DFT results

Within DFT (PBEsol), tungsten dioxide (Fm-3m) is found to have a bulk modulus of 328 GPa. AlSBr (P21/m) was studied in rev-vdW-DF2, where its bulk modulus equals 15 GPa.